DFT results

Within mTASK, scandium tantalate (space group P2_1/c) is found to have a hole mass (harmonic mean over directions) of 2.541 m_e. Al3PAs2 (space group Imm2) was studied in rev-vdW-DF2, where its hole mass (harmonic mean over directions) equals 0.276 m_e. Li3NaCl2I2 (space group C2) was studied in GGA-PBEsol (remark: doubtful), where its hole mass (harmonic mean over directions) equals 5.182 m_e. Within optB88-vdW, Li3Cs2I5 (space group C2/m) is found to have a hole mass (harmonic mean over directions) of 0.897 m_e. Within r²SCAN, Sc4Ga3N7 (space group R-3m) is found to have a hole mass (harmonic mean over directions) of 0.591 m_e. MgTa2O6 (space group C2/m) was studied in HSE (remark: doubtful), where its hole mass (harmonic mean over directions) equals 2.391 m_e. Within GGA-PBEsol, PbAg2SiS2Se2 (space group Fmm2) is found to have a hole mass (harmonic mean over directions) of 0.546 m_e, a shear modulus (Hill average) of 13.73 GPa, a Young's modulus (Hill average) of 37.73 GPa, a Poisson's ratio (Hill average) of 0.374 and a longitudinal speed of sound in a polycrystal of 3.419 km/s. Within GGA-PBEsol, lithium hexafluoroniobate (space group Fm-3m) (remark: doubtful) is found to have a hole mass (harmonic mean over directions) of 3.729 m_e.